DFT results

r2SCAN+U, at the ground state's structure run on orthorhombic lutetium tungstate finished: estimated energy separation from the Ce³⁺ 5d state to the conduction band minimum = 0.40 eV
r2SCAN+U, at the ground state's structure run on LuYO2F2 [#160] finished: estimated energy separation from the Ce³⁺ 5d state to the conduction band minimum = 0.85 eV
PBEsol, at the ground state's structure run on Na3GdI6 [#5] finished: estimated energy separation from the Ce³⁺ 5d state to the conduction band minimum = 1.04 eV
r2SCAN+U, at the ground state's structure run on scheelite-type barium tungstate [#88] finished: estimated energy separation from the Ce³⁺ 5d state to the conduction band minimum = 0.86 eV
PBEsol, at the ground state's structure run on Ca4ZnO5 [#79] finished: estimated energy separation from the Ce³⁺ 5d state to the conduction band minimum = -0.28 eV
r2SCAN+U, at the ground state's structure run on CaY2O4 [#227] finished: estimated energy separation from the Ce³⁺ 5d state to the conduction band minimum = 0.39 eV
r2SCAN+U, at the ground state's structure run on Y2BeO4 [#62] finished: estimated energy separation from the Ce³⁺ 5d state to the conduction band minimum = 0.32 eV
PBEsol, at the ground state's structure run on LiY(CO3)2 [#122] finished: estimated energy separation from the Ce³⁺ 5d state to the conduction band minimum = 0.73 eV
r2SCAN+U, at the ground state's structure run on elpasolite Cs2NaGdBr6 finished: estimated energy separation from the Ce³⁺ 5d state to the conduction band minimum = 0.78 eV
r2SCAN+U, at the ground state's structure run on pyrochlore gadolinium hafnate finished: estimated energy separation from the Ce³⁺ 5d state to the conduction band minimum = -0.33 eV
r2SCAN+U, at the ground state's structure run on La2B4O9 [#2] finished: estimated energy separation from the Ce³⁺ 5d state to the conduction band minimum = 0.87 eV
PBEsol, at the ground state's structure run on Tl3GdI6 [#14] finished: estimated energy separation from the Ce³⁺ 5d state to the conduction band minimum = 0.85 eV